Q: What does DFT-r2SCAN give for an isolated 0.72 nm thick (110) slab of cubic Al<sub>3</sub>Sc (Pm-3m) (5-atomic-layer slab, Al termination on both surfaces, ordered Cl overlayer adsorbed on the upper one at a coverage of 4.2 atoms/nm², 300 K, current ∥ [001], atomic-sphere projection)?
A: The relative contribution of adsorbed chlorine to the ballistic conductance is 2.1 %, the relative contribution of atomic layer 1 from the top (aluminum) to the ballistic conductance is 8.8 %, the proportion of the total ballistic conductance G<sub>bal</sub> on the Al and Sc atoms of plane 2 from the top is 37.0 %, the relative contribution of atomic layer 3 from the top (aluminum) to the ballistic conductance is 7.8 %, the proportion of the total ballistic conductance G<sub>bal</sub> on the Al and Sc atoms of plane 4 from the top is 31.8 % and the relative contribution of atomic layer 5 from the top (aluminum) to the ballistic conductance is 12.5 %.

Task: estimate the rev-vdW-DF2 result for the reaction Mo((CH3)3CN)2(N(CH3)2)2* → Mo(CH3C(CH2)(CH3)N)((CH3)3CN)(N(CH3)2)2* + H* on Mo(110) (remark: this method puts whole depositions too far uphill).
Answer: Δ<sub>r</sub>E for separately adsorbed species -0.40 eV

Q: What does harmonic transition-state theory on r2SCAN+rVV10//rev-vdW-DF2 give for *SiI<sub>2</sub>N(CH<sub>3</sub>)<sub>2</sub> → *N(CH<sub>3</sub>)<sub>2</sub> + *SiI<sub>2</sub> on the Si-terminated (112) facet of tetragonal-phase MoSi<sub>2</sub> (remark: the same calculation in rev-vdW-DF2 missed its lab check on barriers)?
A: The 200 °C forward rate constant, log10(k/s⁻¹) is 10.2, the 300 °C forward rate constant, log10(k/s⁻¹) is 10.7 and the 400 °C forward rate constant, log10(k/s⁻¹) is 11.1.

Task: estimate the r2SCAN+rVV10 result for a ferroelectric o-phase (Pca21) Hf<sub>0.5</sub>Zr<sub>0.5</sub>O<sub>2</sub> (001) layer between two grounded Mo (110) contacts (film: ordered alloy of 8 cation planes, electrodes: bcc Mo strained to the film, interfaces: abrupt, single domain, P reference: cubic fluorite, added O at top interface: 1/6 per outermost cation, P direction: toward top interface) (remark: not checked against measurements; includes any change in the interface's reconstruction).
Answer: energy relative to the stoichiometric interface (O<sub>2</sub> reference at 0 K, uncorrected) -4.57 eV per O added

Task: estimate the r2SCAN+rVV10//rev-vdW-DF2 result for CH<sub>2</sub>OH(ads) → HCHO(ads) + H(ads) on IrAl(110) with mixed Al/Ir termination (remark: not checked against measurements).
Answer: Δ<sub>r</sub>E for separately adsorbed species -0.43 eV

Task: estimate the r2SCAN with HSE06 band edges result for the Mn<sub>i</sub> defect in cubic C (Fd-3m) (remark: a lower state may be missing; such peaks were too low in GaN).
Answer: emission peak energy for radiative electron capture in charge state +1 2.98 eV

Task: estimate the ωB97M-V/SMD//B3LYP-D4 with 12 explicit outer waters result for the aqueous equilibrium C6H5O7³⁻ ⇌ C6H4O7⁴⁻ + H⁺ (ligand, in any protonation state: citrate) (remark: the method's mean absolute error on like measurements is 1.1 log units).
Answer: negative base-10 logarithm of the acid dissociation constant at 25 °C 19.9 and Δ<sub>r</sub>G° at 25 °C 113.5 kJ/mol

Task: estimate the rev-vdW-DF2 result for the reaction AlF* → Al* + F* on Al/Ni-terminated NiAl(110) (remark: this method missed its lab check).
Answer: reaction barrier measured from the adsorbed reactant 1.30 eV and TS energy vs. gas-phase reactant -0.86 eV

Q: What does ωB97M-V/SMD//B3LYP-D4 with no outer waters give for [Cu(C<sub>2</sub>H<sub>4</sub>N<sub>4</sub>)(H<sub>2</sub>O)<sub>2</sub>]+ in water (T-shaped, singlet, ligand bound by 1 ring N, protonated at ring N; ligand, in any protonation state: 3-amino-1,2,4-triazole)?
A: The HOMO eigenvalue is -8.922 eV, the E(LUMO) (may correspond to a diffuse state) is 0.531 eV, the solvation energy ΔE<sub>solv</sub> in implicit solvent is -282.9 kJ/mol and the dipole moment in the center-of-mass frame is 9.40 D.

Q: What does r2SCAN+rVV10 give for a freestanding (110)-oriented Hf<sub>0.5</sub>Zr<sub>0.5</sub>O<sub>2</sub> thin film 10 cation layers thick, cut from the ferroelectric orthorhombic Pca2_1 phase (polar axis along c, alternating Hf and Zr planes, clean surfaces) (remark: not checked against measurements; the k-mesh can miss a band edge)?
A: The electron affinity from the bulk CBM, averaged over both surfaces is 1.58 eV.

Task: estimate the PBEsol ΔSCF on r2SCAN+rVV10 geometries result for a surface Zr atom (bonded to 6 O, and to N of the adsorbate; 1.0 Å below the adsorbate-free surface's top heavy atom) beside intact adsorbed SiMe2(NMe2)2 on bare monoclinic ZrO2(-111) (coverage 0.75 per nm²) (remark: its lab check passed, but had no case like this; less sure for a transition metal in a compound).
Answer: ΔBE(Zr 3d5/2) vs. the substrate peak 0.13 eV

Task: estimate the scalar-relativistic r2SCAN result for a single gas-phase pair of neutral Ar and Sc atoms (spin-polarized (unrestricted), lowest state found).
Answer: net unpaired electron count at an internuclear distance of 0.2 Å 3, net unpaired electron count at an internuclear distance of 0.25 Å 1, net unpaired electron count at an internuclear distance of 0.3 Å 1, net unpaired electron count at an internuclear distance of 0.35 Å 1, net unpaired electron count at an internuclear distance of 0.4 Å 1 and net unpaired electron count at an internuclear distance of 0.5 Å 3

Task: estimate the r2SCAN ΔSCF on r2SCAN+rVV10 geometries result for a C atom (bonded to 3 H and C) of intact adsorbed acetic acid on bare α-Al<sub>2</sub>O<sub>3</sub> (0001) substrate (areal coverage of 0.73 per square nanometer) (remark: not checked against measurements; at best metastable, as a reacted form is lower).
Answer: ΔBE(C 1s) vs. C bonded to 3 H and C in AcOH(g) -0.36 eV, initial-state contribution to the C 1s core-level shift relative to C bonded to 3 H and C in gas-phase AcOH 0.70 eV and C 1s BE shift due to final-state effects (ref. C bound to 3 H and C in AcOH vapour) -1.06 eV

Q: What does PBE0-D3(BJ) give for the gas-phase reaction Sn(OiPr)4 + H2S → Sn(OiPr)3(SH) + iPrOH?
A: The imaginary frequency of the transition state (absolute value) is 726 1/cm, the breaking S-H bond length in the transition state is 1.525 Å, the breaking Sn-O bond length in the transition state is 2.043 Å, the d<sub>TS</sub>(O-H), forming bond is 1.350 Å and the d<sub>TS</sub>(Sn-S), forming bond is 2.741 Å.

Task: estimate the collision-limit rate theory on ωB97M-V//ωB97X-D3(BJ) result for YCl<sub>3</sub> + AlH<sub>3</sub> → YHCl<sub>2</sub> + AlH<sub>2</sub>Cl (gas-phase ligand exchange) (remark: not checked against measurements; no saddle was found, and the real rate may be far lower; the pair may be trapped as a complex).
Answer: log10 of an upper limit on the rate constant (cm³ molecule⁻¹ s⁻¹) at 100 °C in the high-pressure limit -17.1, log10 of an upper limit on the rate constant (cm³ molecule⁻¹ s⁻¹) at 200 °C in the high-pressure limit -15.1, log10 of an upper limit on the rate constant (cm³ molecule⁻¹ s⁻¹) at 300 °C in the high-pressure limit -13.8 and log10 of an upper limit on the rate constant (cm³ molecule⁻¹ s⁻¹) at 400 °C in the high-pressure limit -12.8

Q: What does PBEsol ΔSCF on r2SCAN geometries give for the H<sub>i</sub>-Al<sub>In</sub> associate in bixbyite In<sub>2</sub>O<sub>3</sub> (Ia-3) (charge +1, on the In site with 6 O at 2.18 Å, atom: In with 6 O at 2.10 to 2.62 Å, 3.4 Å from the defect) (remark: such values missed their lab check, which had only other elements)?
A: The ΔE<sub>B</sub>(In 3d) relative to the same site in the perfect lattice is 0.64 eV and the In 3d core-level binding energy shift relative to the average over In sites in the perfect crystal is 0.65 eV.

Q: What does transition-state theory on RPBE with PBEsol's prefactor give for a single Zr adatom on Zr(0001) (remark: the same calculation in r2SCAN+rVV10 missed its lab check on barriers; the slab's magnetism may be an artefact; only a scale, as the barrier is under 3 kT)?
A: The per-path rate constant for hopping in the lowest-barrier direction at 25 °C is 4.7e+11 s⁻¹, the per-path rate constant for hopping in the lowest-barrier direction at 100 °C is 5.8e+11 s⁻¹, the per-path rate constant for hopping in the lowest-barrier direction at 250 °C is 7.5e+11 s⁻¹ and the per-path rate constant for hopping in the lowest-barrier direction at 400 °C is 8.6e+11 s⁻¹.

Q: What does LC-ωPBE-D3(BJ)/SMD//B3LYP-D4 give for the Ge–H oxidation reaction between the germanium model cluster Ge(GeH<sub>3</sub>)<sub>2</sub>(OH)-H and H<sub>2</sub>O<sub>2</sub> in water (oxidation in a single elementary step, 1 molar etchant, 3 more waters included explicitly) (remark: this method missed its lab check)?
A: The Gibbs energy change ΔG for forming the prereaction complex from the separated reactants at 25 °C is 20.4 kJ/mol, the Gibbs energy of the transition state relative to the separated reactants (Ge-O forms, H-O forms, Ge-H breaks, O-O breaks and H transfer, 25 °C) is 176.8 kJ/mol and the Gibbs free energy change from the separated reactants to the product complex at 25 °C is -367.7 kJ/mol.

Task: estimate the DFT-r2SCAN result for antimony substituted for silicon at the (131) twin boundary in C54-structured TiSi<sub>2</sub> (one impurity atom per 0.73 nm², a being the shortest cell edge and c the longest) (remark: not checked against measurements).
Answer: free-surface minus interface segregation energy per solute atom (Rice-Wang, negative = embrittling), with the most stable site on either fracture surface -1.74 eV, change in work of separation per area, solute in the most favourable surface site on either side of the fracture -0.38 J m-2 and energy to transfer the solute from a substitutional site in bulk TiSi<sub>2</sub> to its most stable site on either fracture surface -1.73 eV

Task: estimate the PBE0-D3(BJ) result for the gas-phase reaction ReF3 → ReF2 + F.
Answer: d<sub>reactant</sub>(Re-F), leaving ligand 1.811 Å, total Wiberg-Mayer bond order to the leaving ligand 0.88, relaxed force constant of the cleaved bond, before cleavage 544 N/m, q<sub>Bader</sub>(leaving ligand) in the reactant -0.60 e and unrelaxed electronic dissociation energy 544 kJ/mol

Task: estimate the scalar-relativistic Hartree-Fock result for a single gas-phase pair of neutral Tc and Hf atoms (lowest-energy electronic solution found, head-on encounter, energy as E<sub>CM</sub>) (remark: not checked against measurements).
Answer: turning-point distance for a collision energy of 300 eV 0.934 Å, turning-point distance for a collision energy of 1000 eV 0.706 Å and turning-point distance for a collision energy of 3000 eV 0.522 Å

Q: What does DFT-r2SCAN give for Cu on Hf's site in monoclinic HfO2 (P21/c) (in its lowest form at each charge) (remark: not checked against measurements)?
A: The lowest principal elastic dipole moment at charge -3 and E<sub>F</sub> = E<sub>v</sub> (positive sign: defect expands the lattice) is 6.5 eV, the median eigenvalue of P<sub>ij</sub> for q = -3 and E<sub>F</sub> = E<sub>v</sub> (positive = lattice expansion) is 7.2 eV and the most positive principal value of the elastic dipole tensor for charge state -3, Fermi level pinned at the VBM (positive for an expansive defect) is 19.3 eV.

Task: estimate the RPBE//rev-vdW-DF2 result for the reaction Ir(EtCp)(cod)* → Ir(cod)* + (EtCp)* on Ir(211) (cod: 1,5-cyclooctadiene) (remark: this method puts whole depositions too far uphill).
Answer: Δ<sub>r</sub>E for separately adsorbed species -2.57 eV

Task: estimate the HSE06+rVV10 on r2SCAN+rVV10 geometries result for a single W adatom on free-standing pristine monolayer 1H-WSe<sub>2</sub> under 6% biaxial tensile strain (remark: not checked against measurements).
Answer: barrier to cross the sheet from its most stable binding site 3.76 eV